With r²SCAN ΔSCF on r²SCAN+rVV10 geometries, we obtain for a surface Zn atom (bonded to 3 O, and to F of the adsorbate; 0.1 Å above the adsorbate-free surface's top heavy atom; Zn-O 1.96 to 2.09 Å, Zn-adsorbate F 1.90 Å) beside reacted NF3 (split into FN (on O) and 2 × F (on Zn)) on adsorbate-free wurtzite-type ZnO(10-10) (surface coverage 0.75 nm⁻²) (remark: its lab check passed, but had no case like this; its calibration, in a metal, may not carry over; other products may be lower) a Zn 2p3/2 core-level binding energy (CLBE, from the surface's pre-adsorption vacuum level, aligned to one measured peak) of 1026.83 eV.